Computed values

Compound	Symmetry	Method	Result	measured
monoclinic NaH2ICl8	C2/m, monoclinic	r2SCAN+rVV10	effective mass of electrons 2.10 m0	-
tetragonal ZrPtAg	I4mm, tetragonal	r²SCAN	DOS at the Fermi level (SOC included) 0.37 per eV per atom	-
orthorhombic Sr2Ag3Ge	Pmm2, orthorhombic	r²SCAN	density of states at the Fermi level 0.38 per eV per atom	-
K2FeF5·H2O	C2/c	r2SCAN+U	magnitude of C_Q(H) 0.210 MHz; H NQR frequency ν_NQR (highest line) 0.165 MHz	-
monoclinic CsHgVBr6	C2, monoclinic	r2SCAN+U+rVV10	V spin moment magnitude (with SOC) 1.84 μ_B	-
BaSe2S	P-421m	r2SCAN+rVV10	K_0 37 GPa	-
orthorhombic KLaMnTe3	Cmcm, orthorhombic	r2SCAN+rVV10	theoretical E_gap 1.76 eV	-
LaNiIrGe2	P4/nmm	r²SCAN	magnitude of C_Q(Ni) 7.13 MHz; Ni NQR frequency ν_NQR (highest line) 3.57 MHz	-
SrMgZn	P4/nmm	r²SCAN	orbital-resolved DOS at E_F for Sr 4d (eV⁻¹ per Sr atom) 0.87; orbital-resolved DOS at E_F for Zn 3d (eV⁻¹ per Zn atom) 0.004	-
Sc5MgRh4	P4/mmm	r²SCAN	ε_2^inter(0.5 eV) 102; ε_2^inter(0.75 eV) 58; ε_2^inter(1 eV) 31; ε_2^inter(1.25 eV) 23; ε_2^inter(1.5 eV) 17; ε_2^inter(2 eV) 11	-
orthorhombic BaRhO2	Cmcm, orthorhombic	r²SCAN	distance between the nearest rhodium and oxygen atoms 2.02 Å; distance between the nearest barium and oxygen atoms 2.73 Å	-
K3Na4Si3(BF4)F18	Imm2	r²SCAN	effective mass of electrons 0.60 m0	-
pyrochlore Ce2Ti2O7	-	r2SCAN+U	saturation magnetisation μ_0M_s 0.17 T	-
orthorhombic Hf2TiNi2	Immm, orthorhombic	r²SCAN	theoretical band gap with SOC 0.00 eV	-
Cr2O(PO4)	C2/c	HSE	theoretical E_gap 2.59 eV	-
tetragonal Pd4Zn2GaSn	P4/mmm, tetragonal	r²SCAN	worst-axis ρ_0λ 9.53 ×10⁻¹⁶ Ω m²	-
CsCl-type TlBr	Pm-3m, cubic	r2SCAN+rVV10	effective mass of electrons 0.22 m0	electron mass = 0.525 m_e (CsCl structure, polaron mass, R point)
rhombohedral LaAu4In3	R-3m, rhombohedral	r²SCAN	E_f -0.49 eV per atom	-
orthorhombic Li3VSe2S2	Cmm2, orthorhombic	r2SCAN+rVV10	effective mass of electrons along the crystallographic a axis 2.5 m0; m_e*[001] 2.5 m0; electron effective mass along [010] 2.6 m0	-
monoclinic AlVO3	P21/m, monoclinic	r2SCAN+U	EFG V_zz (Al) -2.11 ×10²¹ V/m²; quadrupole asymmetry parameter for aluminum 0.56; magnitude of C_Q(Al) 7.49 MHz; Al NQR frequency ν_NQR (highest line) 2.13 MHz; EFG V_zz (V) 6.13 ×10²¹ V/m²; quadrupole asymmetry parameter for vanadium 0.44	-
monoclinic La3Pd4Ag2	C2/m, monoclinic	r²SCAN	elastic tensor component C44 14.0 GPa; elastic tensor component C55 25.4 GPa; elastic tensor component C66 23.3 GPa; elastic tensor component C15 -4.0 GPa; elastic tensor component C25 -9.7 GPa; elastic tensor component C35 1.7 GPa	-
Ca3Pt2Zn3	Pnma	r²SCAN	DOS at the Fermi level (SOC included) 0.39 per eV per atom; cohesive energy including spin-orbit coupling 3.32 eV per atom	-
triclinic TiO	P1, triclinic	r2SCAN+U	distance between the nearest titanium and oxygen atoms 2.06 Å	-
rhombohedral Li3Y3TiS8	R-3m, rhombohedral	r²SCAN	⟨q_Bader⟩(Li) 0.91 e; ⟨q_Bader⟩(Y) 2.02 e; ⟨q_Bader⟩(Ti) 1.93 e; ⟨q_Bader⟩(S) -1.34 e	-